Computed values

BaSrFe<sub>4</sub>O<sub>8</sub>(10-10) in P-31m, top layer BaSrO<sub>2</sub>, then Fe<sub>2</sub>O<sub>3</sub>, from the bulk band edges
functional: r2SCAN+U
IP: 4.91 eV